Relaxed structures from a DFT study of Ge on Te's site in Mg3CdTe4 (P-43m)

They can include metastable forms and reference structures, such as a clean host or a free molecule. Learned potentials proposed many of the starting structures, and made any amorphous part.

A periodic cell (Cd12GeMg36Te47, charge +2), relaxed in r2SCAN+rVV10:
96
Lattice="6.4584 12.9167 6.4584 6.4584 6.4584 -12.9167 -6.4584 12.9167 -6.4584" pbc="T T T"
Mg -0.003 16.201 -16.183
Te 4.784 14.585 -14.573
Te 1.568 17.764 -14.508
Te 4.861 21.051 -14.495
Te 4.778 27.446 -14.521
Cd 6.459 13.057 -12.894
Mg 3.207 16.137 -12.891
Mg 3.137 22.599 -12.924
Cd 6.437 25.81 -12.897
Cd -0.018 19.369 -12.767
Cd 6.516 19.395 -12.829
Ge 5.866 7.567 -11.759
Te 4.745 11.395 -11.373
Te 1.587 14.552 -11.303
Te 4.801 17.752 -11.291
Te 4.772 24.173 -11.316
Te 8.071 27.47 -11.278
Te 8.112 14.6 -11.248
Te -1.686 17.7 -11.227
Te 1.623 21.021 -11.219
Te 8.155 21.003 -11.198
Mg 3.183 12.959 -9.685
Mg -0.025 16.101 -9.68
Mg 6.426 16.169 -9.686
Mg 3.2 19.338 -9.655
Mg 6.396 22.574 -9.715
Mg 3.217 25.828 -9.706
Mg 6.015 9.715 -9.633
Mg 9.605 12.905 -9.646
Mg 9.7 19.333 -9.581
Te 7.978 11.136 -8.222
Te 8.052 24.192 -8.171
Te 4.814 27.513 -8.157
Te 1.643 11.256 -8.109
Te -1.666 14.45 -8.074
Te 4.818 14.544 -8.105
Te 1.583 17.699 -8.084
Te 8.031 17.763 -8.063
Te 4.794 20.988 -8.096
Te 1.629 24.219 -8.079
Te 4.726 7.989 -7.953
Te 11.337 20.956 -7.846
Mg -2.855 16.514 -6.778
Cd 6.47 25.866 -6.565
Cd -5.17 12.779 -6.502
Cd 0.104 12.911 -6.452
Cd 6.48 12.9 -6.506
Mg 3.231 16.139 -6.472
Mg 9.68 16.214 -6.496
Cd 0.015 19.399 -6.463
Mg 3.214 22.594 -6.474
Mg 9.585 22.662 -6.468
Mg 3.195 9.708 -6.391
Cd 6.412 19.407 -6.409
Mg 3.219 29.019 -6.442
Te -1.648 11.268 -4.913
Te 8.125 14.555 -4.878
Te 4.912 24.169 -4.933
Te 1.599 8.074 -4.812
Te 4.843 11.298 -4.825
Te 1.666 14.545 -4.808
Te 4.81 17.71 -4.826
Te 11.307 17.943 -4.847
Te 1.652 20.978 -4.824
Te 8.099 21.005 -4.811
Te -1.607 17.771 -4.741
Mg 3.318 25.774 -3.39
Mg 6.427 16.077 -3.268
Mg -0.091 22.502 -3.288
Mg 3.216 6.491 -3.223
Mg 0.001 9.685 -3.231
Mg 6.434 9.707 -3.188
Mg 3.242 12.892 -3.211
Mg 0.055 16.131 -3.215
Mg 3.227 19.325 -3.223
Mg 6.448 22.583 -3.238
Mg 0.017 3.172 -3.131
Mg 9.569 19.345 -3.14
Mg -2.85 12.563 -2.854
Te 1.94 23.857 -1.918
Te 4.935 20.863 -1.656
Te 1.581 4.871 -1.591
Te 4.8 8.102 -1.604
Te 1.605 11.293 -1.629
Te 4.808 14.536 -1.621
Te 8.052 17.623 -1.621
Te 1.636 17.73 -1.591
Mg 3.228 9.737 0.015
Cd 6.456 12.928 0.003
Mg 3.241 16.13 0.027
Mg 3.344 22.381 -0.023
Cd 6.488 19.244 0.06
Te 4.821 11.315 1.669
Te 8.081 14.531 1.679
Te 4.837 17.665 1.722
Mg 3.222 19.365 3.221

A periodic cell (Cd12GeMg36Te47, charge +4), relaxed in r2SCAN+rVV10:
96
Lattice="6.4584 12.9167 6.4584 6.4584 6.4584 -12.9167 -6.4584 12.9167 -6.4584" pbc="T T T"
Ge 2.979 22.37 -16.385
Mg 3.616 18.897 -15.738
Te 4.767 14.585 -14.596
Te 4.766 21.147 -14.597
Te 1.53 17.732 -14.507
Te 4.856 27.524 -14.503
Cd 6.431 13.062 -12.934
Mg 3.162 16.099 -12.927
Cd 6.467 25.856 -12.881
Cd -0.045 19.362 -12.801
Mg 3.213 22.595 -12.689
Te 4.822 11.321 -11.38
Te 1.591 14.517 -11.323
Te -1.698 17.706 -11.256
Te 4.762 17.74 -11.331
Te 8.061 21.093 -11.296
Te 8.103 27.455 -11.255
Te 1.596 20.974 -11.206
Te 4.834 24.235 -11.248
Mg 3.178 12.902 -9.762
Mg -0.037 16.077 -9.758
Mg 9.688 13.153 -9.674
Mg 6.457 16.221 -9.697
Mg 9.634 19.42 -9.72
Mg 9.663 25.782 -9.683
Mg 6.443 29.001 -9.701
Mg 3.225 19.338 -9.65
Mg 6.398 22.602 -9.632
Mg 3.2 25.786 -9.622
Mg 5.981 10.087 -9.291
Te 4.81 14.543 -8.197
Te 4.8 8.005 -8.072
Te 8.223 11.241 -8.133
Te 1.658 11.251 -8.145
Te -1.616 14.472 -8.099
Te 1.59 17.652 -8.119
Te 8.083 17.781 -8.099
Te 4.775 20.988 -8.073
Te 11.226 21.077 -8.124
Te 1.591 24.164 -8.058
Te 8.058 24.189 -8.087
Te 4.789 27.471 -8.103
Mg -2.807 16.593 -6.958
Cd 12.483 18.99 -6.859
Cd 0.277 19.667 -6.749
Mg 3.167 9.629 -6.485
Cd 0.117 12.901 -6.492
Mg 3.273 16.145 -6.488
Mg 9.637 16.167 -6.465
Cd 6.393 25.809 -6.492
Cd 6.44 19.392 -6.45
Mg 3.223 22.608 -6.433
Mg 9.604 22.594 -6.444
Cd 6.228 13.171 -6.249
Te 1.583 8.069 -4.869
Te 4.816 11.212 -4.882
Te -1.607 11.289 -4.914
Te 1.705 14.525 -4.86
Te 8.127 14.536 -4.804
Te 4.835 17.714 -4.846
Te 11.238 17.718 -4.77
Te 1.639 20.997 -4.771
Te 8.048 21.023 -4.812
Te 4.798 24.204 -4.815
Te -1.699 17.684 -4.661
Mg 3.138 6.447 -3.292
Mg -0.028 9.642 -3.292
Mg 3.28 12.893 -3.251
Mg -0.026 22.63 -3.263
Mg 3.187 25.844 -3.284
Mg 6.426 9.693 -3.197
Mg 0.227 16.137 -3.227
Mg 6.453 16.139 -3.226
Mg 3.273 19.332 -3.232
Mg 9.593 19.375 -3.249
Mg 6.407 22.604 -3.233
Te 4.727 8.073 -1.663
Te 1.608 11.271 -1.719
Te 4.82 14.533 -1.657
Te 1.659 24.182 -1.654
Te 1.531 4.869 -1.636
Te 8.063 17.737 -1.64
Te 1.652 17.778 -1.596
Te 4.791 21.018 -1.643
Mg 3.233 9.752 -0.013
Cd 6.441 12.925 -0.001
Mg 9.654 16.143 -0.031
Mg 3.27 16.152 -0.029
Cd 6.396 19.348 -0.038
Mg 3.196 22.555 0.007
Cd 0.234 12.72 0.203
Te 1.616 8.174 1.61
Te 4.794 11.32 1.641
Te 8.082 14.556 1.609
Te 4.81 17.732 1.638
Mg 6.457 16.125 3.171

A periodic cell (Cd12GeMg36Te47, charge -1, atomic moments summing to 0.4 μB), relaxed in r2SCAN+rVV10:
96
Lattice="6.4584 12.9167 6.4584 6.4584 6.4584 -12.9167 -6.4584 12.9167 -6.4584" pbc="T T T"
Cd 0.139 19.466 -19.064
Ge 1.549 21.079 -17.671
Mg -0.006 16.173 -16.148
Mg 3.22 25.809 -16.129
Te 1.679 17.816 -14.666
Te 4.812 27.458 -14.55
Mg 3.192 16.192 -12.985
Cd 0.007 19.372 -12.997
Mg 3.225 22.575 -12.98
Mg -3.227 16.135 -12.905
Cd 6.46 25.832 -12.907
Te 4.745 11.338 -11.321
Te 1.609 14.598 -11.307
Te -1.612 17.747 -11.307
Te 4.808 17.732 -11.303
Te 1.632 20.995 -11.309
Te 8.096 20.987 -11.272
Te 4.808 24.171 -11.306
Te 8.098 27.465 -11.268
Mg 6.466 9.706 -9.848
Mg 3.193 12.946 -9.712
Mg -0.035 16.135 -9.671
Mg 6.443 16.138 -9.71
Mg 3.215 19.364 -9.704
Mg 9.711 19.379 -9.651
Mg 0.004 22.576 -9.696
Mg 6.448 22.59 -9.698
Mg 3.234 25.82 -9.696
Mg 9.69 25.817 -9.682
Mg -3.261 12.889 -9.61
Te 4.832 8.12 -8.14
Te 1.656 11.269 -8.103
Te 8.056 11.272 -8.106
Te 4.816 14.544 -8.104
Te 1.634 17.727 -8.096
Te 8.073 17.722 -8.104
Te 4.807 20.999 -8.094
Te 1.633 24.187 -8.094
Te 8.071 24.188 -8.095
Te 4.822 27.463 -8.097
Te -1.644 14.547 -8.05
Te 11.307 20.929 -8.033
Mg 3.24 9.645 -6.472
Cd 0.014 12.891 -6.468
Cd 6.455 12.89 -6.476
Mg 3.233 16.136 -6.461
Mg 9.662 16.124 -6.457
Cd 6.459 19.37 -6.457
Mg 9.697 22.57 -6.491
Cd 6.445 25.832 -6.451
Cd 0 6.439 -6.435
Cd 0.016 19.369 -6.447
Mg 3.233 22.608 -6.441
Mg -3.205 16.004 -6.204
Te -1.584 11.218 -4.856
Te 1.674 8.038 -4.801
Te 4.822 11.252 -4.831
Te 1.653 14.533 -4.82
Te 8.07 14.523 -4.822
Te 4.822 17.732 -4.818
Te 11.229 17.689 -4.825
Te -1.573 17.757 -4.78
Te 1.643 21.012 -4.807
Te 8.085 21.008 -4.818
Te 4.812 24.211 -4.795
Mg -3.229 13.034 -3.527
Mg 3.226 6.372 -3.181
Mg 0.031 9.652 -3.234
Mg 3.248 12.892 -3.228
Mg 0.028 16.124 -3.193
Mg 6.466 16.138 -3.222
Mg 3.237 19.371 -3.213
Mg 9.702 19.361 -3.234
Mg 0.009 22.611 -3.198
Mg 6.452 22.599 -3.221
Mg 0.005 3.179 -3.13
Te -1.641 14.506 -1.683
Te -1.633 8.093 -1.641
Te 4.825 8.066 -1.636
Te 1.648 11.262 -1.632
Te 4.832 14.539 -1.624
Te 1.664 17.729 -1.603
Te 8.092 17.737 -1.623
Te 4.832 20.996 -1.619
Te 1.575 24.208 -1.583
Te 1.701 4.726 -1.53
Cd 0.014 6.429 -0.025
Mg 3.245 9.672 0.006
Cd -0.01 12.921 -0.021
Cd 6.477 12.912 0.026
Mg 3.254 16.133 0.038
Mg 3.205 22.614 -0.025
Te 1.64 8.078 1.633
Te 4.826 11.271 1.643
Te 8.107 14.547 1.667
Te 4.86 17.71 1.685

A periodic cell (Cd12GeMg36Te47, charge +1, atomic moments summing to 1.3 μB), relaxed in r2SCAN+rVV10:
96
Lattice="6.4584 12.9167 6.4584 6.4584 6.4584 -12.9167 -6.4584 12.9167 -6.4584" pbc="T T T"
Te 1.611 17.747 -14.571
Mg 3.238 16.14 -12.928
Cd 0.009 19.373 -12.897
Mg 3.249 22.585 -12.905
Te 4.839 11.268 -11.324
Te 1.638 14.544 -11.292
Te -1.634 17.729 -11.292
Te 4.832 17.729 -11.294
Te 1.65 21 -11.287
Te 4.832 24.194 -11.295
Mg 3.236 12.911 -9.696
Mg 0.01 16.147 -9.698
Mg 6.468 16.134 -9.696
Mg 3.246 19.366 -9.694
Mg 0.017 22.601 -9.698
Mg 6.459 22.597 -9.698
Mg 3.237 25.818 -9.696
Mg 6.463 29.029 -9.696
Mg 6.388 9.741 -9.64
Te 4.836 8.057 -8.113
Te 8.133 11.243 -8.131
Te 1.646 11.267 -8.111
Te -1.632 14.516 -8.097
Te 4.839 14.532 -8.107
Te 1.651 17.725 -8.102
Te 8.098 17.734 -8.098
Te 4.831 21.004 -8.104
Te 1.644 24.193 -8.102
Te 8.088 24.2 -8.11
Te 4.82 27.463 -8.105
Mg 3.238 9.684 -6.465
Cd 0.042 12.912 -6.466
Cd 6.477 12.896 -6.482
Mg 3.252 16.136 -6.466
Mg 9.688 16.133 -6.477
Mg -3.147 16.197 -6.532
Cd 0.026 19.378 -6.482
Cd 6.457 19.368 -6.47
Mg 3.238 22.598 -6.474
Mg 9.653 22.604 -6.468
Cd 6.456 25.829 -6.471
Mg 3.229 29.052 -6.47
Te -1.636 11.289 -4.862
Ge -4.882 14.489 -4.899
Te 1.643 8.082 -4.834
Te 4.844 11.27 -4.844
Te 1.657 14.541 -4.835
Te 8.108 14.533 -4.84
Te -1.62 17.716 -4.82
Te 4.835 17.735 -4.833
Te 11.292 17.744 -4.808
Te 1.648 21.008 -4.823
Te 8.092 21 -4.834
Te 4.83 24.191 -4.836
Mg 3.234 25.828 -3.268
Mg 3.241 6.45 -3.236
Mg 0.009 9.682 -3.239
Mg -3.157 12.843 -3.175
Mg 3.252 12.907 -3.241
Mg 0.044 16.135 -3.237
Mg 6.46 16.129 -3.247
Mg -3.21 19.38 -3.249
Mg 3.243 19.362 -3.238
Mg 9.657 19.366 -3.235
Mg 0 22.598 -3.242
Mg 6.46 22.595 -3.244
Te -1.635 8.092 -1.657
Te 1.649 11.271 -1.652
Te -1.63 14.557 -1.663
Te 1.622 4.8 -1.629
Te 4.836 8.086 -1.649
Te 4.832 14.545 -1.645
Te 1.646 17.74 -1.638
Te 8.09 17.722 -1.645
Te -1.625 21.003 -1.644
Te 4.829 21.007 -1.649
Te 1.661 24.207 -1.63
Cd 0.011 6.482 -0.015
Mg 3.244 9.679 -0.011
Cd 0.022 12.896 -0.004
Cd 6.465 12.91 -0.018
Mg 3.241 16.138 -0.014
Cd 0.01 19.368 -0.007
Cd 6.462 19.368 -0.017
Mg 3.234 22.573 -0.007
Te 1.65 8.086 1.627
Te 4.835 11.277 1.624
Te 8.097 14.544 1.62
Te 1.645 14.551 1.627
Te 4.826 17.741 1.62
Te 1.64 21.003 1.628
Mg 3.228 12.899 3.213
Mg 6.467 16.144 3.189
Mg 3.231 19.366 3.215
Te 4.829 14.578 4.819
Cd 6.381 12.848 6.377

A periodic cell (Cd12GeMg36Te47, charge +3, atomic moments summing to 0.4 μB), relaxed in r2SCAN+rVV10:
96
Lattice="6.4584 12.9167 6.4584 6.4584 6.4584 -12.9167 -6.4584 12.9167 -6.4584" pbc="T T T"
Te 1.592 17.762 -14.534
Mg 3.213 16.125 -12.927
Cd 0 19.366 -12.82
Mg 3.25 22.619 -12.783
Te 4.825 11.31 -11.351
Te 1.62 14.545 -11.307
Te -1.653 17.716 -11.264
Te 4.806 17.738 -11.31
Te 4.862 24.233 -11.267
Te 1.645 21.002 -11.244
Mg -0.008 9.709 -9.687
Mg 3.207 12.925 -9.728
Mg -0.011 16.113 -9.716
Mg 6.485 16.192 -9.696
Mg 3.258 19.367 -9.676
Mg 0.016 22.62 -9.677
Mg 6.458 22.614 -9.664
Mg 3.243 25.824 -9.659
Mg 6.479 29.023 -9.688
Mg 6.101 10.002 -9.368
Te 4.827 14.562 -8.165
Te 4.819 8.017 -8.065
Te 1.676 11.272 -8.112
Te 8.156 11.313 -8.087
Te -1.608 14.487 -8.091
Te 1.656 17.68 -8.132
Te 8.117 17.769 -8.104
Te 4.826 21.007 -8.1
Te 1.644 24.19 -8.089
Te 8.104 24.199 -8.094
Te 4.826 27.479 -8.1
Mg -3.006 16.32 -6.666
Cd 0.199 19.557 -6.689
Mg 3.202 9.651 -6.455
Cd 0.095 12.912 -6.466
Mg 3.29 16.155 -6.473
Mg 9.665 16.159 -6.457
Cd 6.466 19.388 -6.475
Mg 3.253 22.61 -6.467
Cd 6.447 25.825 -6.483
Cd 6.343 13.054 -6.364
Mg 9.632 22.59 -6.445
Te 4.837 11.239 -4.857
Te -1.592 11.274 -4.886
Te 1.628 8.064 -4.828
Te 1.708 14.546 -4.848
Te 8.128 14.542 -4.821
Te 4.862 17.737 -4.843
Te 11.269 17.727 -4.773
Te -1.554 17.786 -4.779
Te 1.665 20.999 -4.816
Te 8.068 21.018 -4.817
Te 4.83 24.203 -4.834
Ge -3.305 15.996 -3.476
Mg 0.01 9.655 -3.251
Mg 0.017 22.608 -3.275
Mg 3.231 25.844 -3.29
Mg -3.198 6.429 -3.215
Mg 3.204 6.431 -3.243
Mg 3.291 12.912 -3.247
Mg 6.475 16.145 -3.238
Mg 0.218 16.176 -3.22
Mg 3.297 19.371 -3.246
Mg 9.627 19.384 -3.242
Mg -2.958 12.646 -2.998
Te 4.784 8.104 -1.673
Te 1.663 11.268 -1.695
Te 4.846 14.55 -1.654
Te 1.696 24.176 -1.663
Te 1.6 4.814 -1.604
Te -1.63 8.107 -1.639
Te -1.574 14.62 -1.632
Te 8.094 17.735 -1.644
Te 1.7 17.798 -1.601
Te 4.838 21.024 -1.642
Te -1.578 21.066 -1.592
Cd 0.023 6.536 0.003
Mg 3.259 9.728 -0.001
Cd 6.473 12.922 -0.023
Mg 9.687 16.148 -0.023
Mg 3.29 16.155 -0.015
Cd 0.041 19.401 0.03
Cd 6.454 19.366 -0.027
Mg 3.232 22.554 0.009
Cd 0.165 12.778 0.106
Te 1.661 8.14 1.63
Te 4.84 11.31 1.633
Te 1.634 14.608 1.607
Te 8.105 14.554 1.609
Te 4.851 17.742 1.637
Te 1.672 21.005 1.669
Mg 3.206 12.941 3.18
Mg 6.489 16.136 3.18
Mg 3.278 6.625 3.25
Te 4.789 14.612 4.782
Cd 6.063 12.53 6.048

A periodic cell (Cd12GeMg36Te47, charge +2), relaxed in r2SCAN+rVV10:
96
Lattice="6.4584 12.9167 6.4584 6.4584 6.4584 -12.9167 -6.4584 12.9167 -6.4584" pbc="T T T"
Ge 1.112 18.944 -18.243
Mg 3.18 18.871 -16.179
Te 4.596 20.867 -14.768
Te 4.813 14.539 -14.548
Te 4.847 27.444 -14.514
Te 1.557 17.581 -14.392
Cd 6.304 7.856 -13.036
Cd 6.326 19.387 -13.033
Mg 3.21 22.499 -12.96
Cd 6.477 25.775 -12.89
Mg 3.271 16.071 -12.808
Cd 0.033 19.314 -12.755
Te 4.835 11.231 -11.387
Te 8.104 14.604 -11.256
Te 4.827 17.756 -11.256
Te 4.77 24.142 -11.347
Te 1.627 14.481 -11.239
Te -1.648 17.656 -11.216
Te 1.651 21 -11.223
Mg 3.315 6.485 -9.738
Mg 3.249 12.859 -9.696
Mg 9.673 12.973 -9.678
Mg 6.404 22.59 -9.715
Mg 3.189 25.775 -9.734
Mg -3.296 12.937 -9.599
Mg 0.04 16.092 -9.639
Mg 6.465 16.184 -9.647
Mg 3.228 19.352 -9.626
Mg 6.444 28.927 -9.596
Mg 6.127 10.028 -9.322
Te 1.688 11.213 -8.104
Te 8.129 11.324 -8.059
Te 4.825 14.531 -8.123
Te 8.115 17.765 -8.05
Te 4.807 21.025 -8.06
Te 1.612 24.185 -8.092
Te 7.929 24.321 -8.142
Te 4.707 27.427 -8.091
Te 4.882 8.009 -8.027
Te -1.592 14.465 -8.025
Te 1.595 17.752 -8.032
Mg -2.86 16.517 -6.805
Mg 3.234 16.129 -6.476
Mg 9.8 16.21 -6.484
Mg 9.473 22.733 -6.544
Mg 3.266 9.66 -6.415
Cd 0.138 12.859 -6.413
Cd 6.493 13.023 -6.411
Cd 6.441 19.394 -6.439
Cd 0.037 19.482 -6.398
Mg 3.216 22.632 -6.437
Cd 6.334 25.88 -6.4
Te -1.489 11.123 -4.884
Te 1.669 8.042 -4.83
Te 4.87 11.3 -4.843
Te 1.677 14.541 -4.799
Te 8.178 14.645 -4.831
Te 4.818 17.727 -4.845
Te -1.62 17.79 -4.772
Te 11.549 17.812 -4.825
Te 8.134 21.015 -4.842
Te 1.625 21.107 -4.726
Te 4.752 24.223 -4.744
Mg 3.18 19.314 -3.262
Mg 6.469 22.608 -3.268
Mg 3.224 6.419 -3.224
Mg 0.097 9.611 -3.169
Mg 6.435 9.675 -3.211
Mg 3.269 12.899 -3.211
Mg -0.061 16.042 -3.241
Mg 6.474 16.177 -3.242
Mg -0.034 22.664 -3.1
Te 4.824 20.976 -1.755
Te 1.56 17.684 -1.685
Te 8.164 17.77 -1.703
Te 1.528 4.793 -1.638
Te 4.792 8.072 -1.625
Te 1.649 11.296 -1.611
Te 4.852 14.571 -1.648
Te 1.615 24.278 -1.352
Mg 3.197 16.14 -0.056
Cd 6.512 19.435 -0.122
Cd 0.029 6.554 0.03
Mg 3.262 9.717 0.018
Cd 6.464 12.93 -0.019
Mg 9.651 16.15 0.003
Mg 3.317 22.479 -0.016
Te 1.527 14.556 1.526
Te 4.777 17.866 1.469
Te 1.63 21.006 1.628
Te 4.864 11.297 1.66
Te 8.077 14.549 1.661
Mg 6.393 16.277 3.001
Mg 3.084 12.859 3.08
Mg 3.216 19.373 3.213
Te 4.467 14.891 4.449

A periodic cell (Cd6GeMg18Te23, charge +4), relaxed in r2SCAN+rVV10 with forces of up to 0.16 eV/Å left:
48
Lattice="6.4584 -6.4584 6.4584 6.4584 -6.4584 -6.4584 6.4584 12.9167 0" pbc="T T T"
Te 11.371 -1.632 -4.781
Te 11.236 4.78 -4.782
Ge 9.575 -3.492 -3.663
Mg 9.745 0.208 -3.329
Mg 12.895 3.194 -3.256
Mg 9.598 6.422 -3.278
Mg 10.052 -6.946 -2.917
Mg 5.926 -2.872 -2.912
Te 8.282 -1.791 -1.91
Te 11.286 -4.72 -1.817
Te 4.818 1.491 -1.699
Te 17.691 1.675 -1.661
Te 8.085 4.734 -1.655
Te 8.096 11.215 -1.659
Te 14.605 -1.6 -1.611
Te 11.313 1.618 -1.637
Te 14.466 4.81 -1.645
Te 11.209 7.999 -1.641
Cd 6.672 6.647 -0.258
Mg 3.504 3.377 -0.238
Mg 16.137 -3.232 -0.007
Cd 12.896 -0.043 -0.02
Mg 15.975 3.114 -0.029
Mg 9.762 3.243 -0.045
Cd 12.859 6.424 0.016
Mg 9.595 9.568 -0.013
Mg 9.719 -3.265 0.068
Cd 13.107 -6.674 0.203
Cd 6.277 0.225 0.278
Te 11.12 -8.081 1.503
Te 8.071 -4.846 1.544
Te 4.876 -1.784 1.539
Te 14.485 -4.773 1.596
Te 11.278 -1.672 1.616
Te 8.242 1.566 1.596
Te 14.469 1.572 1.639
Te 11.275 4.806 1.641
Te 8.057 8.053 1.667
Mg 9.542 -6.482 3.159
Mg 6.496 -3.351 3.198
Mg 12.863 -3.233 3.231
Mg 6.757 3.249 3.173
Mg 12.871 3.176 3.198
Mg 9.696 6.441 3.191
Mg 9.726 -0.097 3.251
Te 8.061 -1.716 4.819
Te 11.216 1.612 4.818
Cd 12.49 6.055 6.069

A periodic cell (Cd6GeMg18Te23, charge +4), relaxed in r2SCAN+rVV10:
48
Lattice="6.4584 -6.4584 6.4584 6.4584 -6.4584 -6.4584 6.4584 12.9167 0" pbc="T T T"
Te 11.351 -1.634 -4.755
Te 8.183 1.614 -4.775
Te 11.291 4.764 -4.739
Mg 9.764 0.009 -3.204
Mg 12.908 3.115 -3.189
Mg 6.572 3.192 -3.212
Mg 9.642 6.392 -3.201
Mg 10.05 -6.844 -2.873
Mg 6.091 -2.872 -2.767
Te 11.257 -4.742 -1.681
Te 4.947 1.515 -1.657
Te 8.222 11.147 -1.701
Te 8.18 -1.637 -1.633
Te 11.29 1.599 -1.561
Te 8.128 4.768 -1.564
Te 14.486 4.793 -1.629
Te 11.275 7.986 -1.616
Te 11.428 -11.159 -1.496
Te 14.565 -1.656 -1.526
Mg 3.86 3.697 -0.493
Cd 12.924 -6.152 0.017
Mg 16.176 -3.266 0.031
Mg 9.697 -3.224 0.048
Mg 15.89 3.144 0.048
Cd 12.83 -0.092 0.051
Cd 6.627 0.01 0.061
Mg 9.753 3.227 0.06
Cd 6.597 6.437 0.089
Cd 12.88 6.386 0.055
Mg 9.72 9.575 0.052
Ge 13.178 -9.892 0.287
Te 11.305 -8.137 1.486
Te 8.132 -4.901 1.57
Te 4.864 -1.637 1.551
Te 14.504 1.496 1.672
Te 8.148 1.642 1.697
Te 8.165 8.088 1.727
Te 11.265 -1.73 1.754
Te 11.335 4.793 1.751
Mg 6.503 -3.278 3.014
Mg 9.853 0.132 3.171
Mg 12.923 3.091 3.248
Mg 6.558 3.248 3.248
Mg 9.591 6.309 3.211
Mg 9.618 -6.366 3.296
Te 7.947 -1.706 4.905
Te 11.345 1.57 4.952
Cd 12.616 5.881 6.09

A periodic cell (Cd6GeMg18Te23, charge +3, atomic moments summing to 0.4 μB), relaxed in r2SCAN+rVV10:
48
Lattice="6.4584 -6.4584 6.4584 6.4584 -6.4584 -6.4584 6.4584 12.9167 0" pbc="T T T"
Ge 7.859 -7.637 -5.008
Te 11.317 -1.602 -4.776
Te 8.184 1.722 -4.793
Te 11.379 4.864 -4.835
Mg 9.669 6.524 -3.259
Mg 9.725 0.066 -3.232
Mg 12.898 3.09 -3.181
Mg 6.087 -2.744 -2.907
Mg 10.129 -6.657 -2.847
Te 11.133 -11.019 -1.786
Te 8.003 -7.976 -1.724
Te 4.837 -4.808 -1.672
Te 4.868 1.647 -1.673
Te 8.16 4.848 -1.668
Te 11.364 -4.658 -1.579
Te 1.625 -1.595 -1.571
Te 8.156 -1.581 -1.627
Te 14.617 -1.567 -1.578
Te 11.281 1.626 -1.564
Mg 3.589 3.644 -0.368
Mg 16.196 -3.243 -0.058
Cd 6.477 6.415 -0.057
Cd 12.928 -0.001 0.048
Cd 6.585 0.144 -0.019
Mg 9.731 3.298 0.011
Mg 16.027 3.335 0.011
Mg 9.681 9.571 0.02
Cd 6.43 -6.371 0.052
Cd 12.993 -6.295 0.065
Mg 9.704 -3.16 0.062
Te 4.794 -1.525 1.5
Te 11.208 -7.946 1.554
Te 8.069 -4.753 1.623
Te 8.142 1.721 1.647
Te 14.556 1.695 1.63
Te 8.055 8.047 1.619
Te 11.293 -1.596 1.683
Te 11.33 4.873 1.657
Mg 6.472 -3.106 3.121
Mg 9.641 -6.341 3.221
Mg 12.967 -3.179 3.206
Mg 9.68 0.051 3.212
Mg 12.881 3.206 3.234
Mg 6.569 3.316 3.241
Mg 9.673 6.457 3.2
Te 8.012 -1.544 4.814
Te 11.305 1.614 4.824
Cd 12.546 6.548 6.061

A periodic cell (Cd6GeMg18Te23, charge +3, atomic moments summing to 0.4 μB), relaxed in r2SCAN+rVV10:
48
Lattice="6.4584 -6.4584 6.4584 6.4584 -6.4584 -6.4584 6.4584 12.9167 0" pbc="T T T"
Te 11.219 -1.671 -4.802
Te 11.229 4.781 -4.784
Ge 9.369 -3.405 -3.32
Mg 12.901 3.167 -3.27
Mg 9.676 0.123 -3.224
Mg 9.614 6.433 -3.238
Mg 6.332 -3.178 -3.074
Mg 9.916 -6.814 -2.907
Te 4.811 1.537 -1.752
Te 8.055 4.76 -1.652
Te 11.29 -4.803 -1.601
Te 8.114 -1.588 -1.565
Te 14.535 -1.636 -1.626
Te 11.292 1.627 -1.629
Te 14.46 4.749 -1.599
Te 11.256 8.011 -1.636
Mg 3.587 3.628 -0.542
Cd 6.498 6.513 -0.141
Mg 16.113 -3.239 -0.015
Cd 12.882 -0.038 -0.012
Mg 16.05 3.127 0.018
Mg 9.716 3.252 -0.04
Cd 12.831 6.385 0.029
Mg 9.616 9.577 -0.021
Cd 12.959 -6.609 0.119
Mg 9.693 -3.227 0.153
Cd 6.268 0.129 0.158
Te 11.249 -8.208 1.616
Te 8.069 -4.906 1.579
Te 14.53 -4.852 1.581
Te 4.765 -1.714 1.593
Te 14.492 1.565 1.637
Te 8.093 1.652 1.558
Te 8.035 8.026 1.617
Te 11.285 -1.631 1.687
Te 11.243 4.782 1.674
Mg 6.45 -3.334 3.139
Mg 9.616 -6.543 3.156
Mg 12.94 -3.275 3.176
Mg 9.647 0.042 3.16
Mg 6.56 3.221 3.216
Mg 12.882 3.156 3.202
Mg 9.634 6.429 3.2
Te 7.976 -1.6 4.688
Te 11.208 1.613 4.812
Te 14.552 4.747 4.794
Te 11.22 8.116 4.771
Cd 12.495 6.056 6.059

A periodic cell (Cd6GeMg18Te23, charge +3, atomic moments summing to 0.4 μB), relaxed in r2SCAN+rVV10:
48
Lattice="6.4584 -6.4584 6.4584 6.4584 -6.4584 -6.4584 6.4584 12.9167 0" pbc="T T T"
Ge 8.037 -7.651 -4.806
Te 11.24 -1.596 -4.786
Te 8.148 1.749 -4.777
Te 11.383 4.883 -4.79
Mg 9.644 6.523 -3.262
Mg 12.989 -3.09 -3.222
Mg 9.682 0.085 -3.22
Mg 12.907 3.056 -3.229
Mg 6.064 -2.732 -2.916
Mg 10.113 -6.548 -2.842
Te 8.036 -8.007 -1.746
Te 4.819 -4.8 -1.68
Te 4.804 1.678 -1.688
Te 8.126 4.861 -1.666
Te 1.673 -1.598 -1.59
Te 14.605 -1.564 -1.567
Te 8.096 -1.538 -1.604
Te 11.27 1.644 -1.582
Te 11.344 -4.58 -1.547
Mg 3.508 3.675 -0.393
Cd 6.409 6.405 -0.071
Cd 6.42 -6.378 0.011
Mg 16.186 -3.205 -0.004
Cd 12.911 0.018 0.034
Cd 6.512 0.196 -0.018
Mg 9.715 3.311 -0.006
Mg 16.08 3.284 -0.004
Mg 9.646 9.552 0.029
Cd 12.971 -6.253 0.064
Mg 9.664 -3.093 0.088
Te 11.205 -7.936 1.53
Te 4.75 -1.52 1.532
Te 8.04 -4.741 1.598
Te 14.553 1.697 1.614
Te 8.089 1.77 1.633
Te 11.349 4.852 1.637
Te 8.046 7.983 1.604
Te 11.261 -1.536 1.7
Mg 6.44 -3.132 3.139
Mg 9.618 -6.338 3.183
Mg 12.922 -3.148 3.209
Mg 9.642 0.126 3.21
Mg 12.914 3.213 3.24
Mg 9.676 6.418 3.183
Te 4.705 -4.644 4.685
Te 7.959 -1.489 4.775
Te 11.28 1.667 4.835
Cd 12.504 6.335 6.002
